Formula	Symmetry	Theory	Magnetic moment per atom [μB/atom]
FeCo₂Sn₃	Cmmm, #65	GGA-PBEsol	0.3